Simulation summary

Within GGA-PBEsol, a Ti-on-Ge substitution in α-germanium(II) telluride (1 in 16) is found to have a total magnetic moment per cell of 1.97 μB and a highest spin moment of any atom of 1.312 μB.
Within GGA-PBEsol, a neutral H interstitial in MgPd14In (P4/mmm) (32-atom cell) is found to have a near-Fermi-level density of states (DOS, window half-width ≈ 0.4 eV) of 1.152 states/eV per atom.
Within GGA-PBEsol, trigonal FeCoNi2(10-10) (P-3m1) (8.5 Å film) is found to have a theoretical VBM–CBM gap of 0.00 eV.
orthorhombic NbRu4CuAl4 (Amm2) was studied in GGA-PBEsol, where its near-Fermi-level density of states (DOS, window half-width ≈ 0.4 eV) equals 0.351 states/eV per atom.
Within HSE, tetragonal Sc8Ta (I4/mmm) (remark: doubtful: it includes the strain energy of another functional's geometry) is found to have a ΔHf of 0.08 eV atom⁻¹.
orthorhombic Pb3ZnSTeSe2 (Amm2) was studied in GGA-PBEsol, where its max. Γ phonon freq. (computed cell) equals 221.9 cm-1.
Within r²SCAN, Al substituting for Zn (12-fold site) in Hf3Zn3N (Fd-3m) (1 in 12) is found to have a near-Fermi-level density of states (DOS, window half-width ≈ 0.4 eV) of 0.538 states/eV per atom.
The (11-20) surface of BaSrTe2 (R3m) (4.7 Å film) was studied in HSE, where its ionisation energy equals 4.69 eV.
A neutral O interstitial in CsCl2 (P-1) (30-atom cell) was studied in mTASK, where its theoretical largest eigenvalue gap in the neighborhood of the Fermi level equals 3.136 eV and its theoretical electronic gap between occupied and empty levels equals 3.136 eV.
tetragonal Ru2NiGeSi2(110) (P4/mmm) (6.3 Å film) was studied in r²SCAN, where its surface energy σ equals 1.13 J/m².
tetragonal Ru4CoAl5 (P4/mmm) was studied in PET-OMat-S (machine-learned potential), where its ΔHf equals -0.62 eV atom⁻¹.
Within HSE, neutral O at an interstitial site in trigonal Ti6NiBi2 (P31m) (27-atom cell) is found to have a near-Fermi-level density of states (DOS, window half-width ≈ 0.4 eV) of 0.573 states/eV per atom.